Calculated properties

(10-10) Li2BaMg2Si2 surface (space group R-3m, No. 166), thickness t = 5.2 Å / BLYP / workfunction 1.73 eV
(10-10) PdNi2 surface (space group P-3m1, No. 164), thickness t = 9.0 Å / DFT (PBEsol) / net magnetization 0.56 μ_B/atom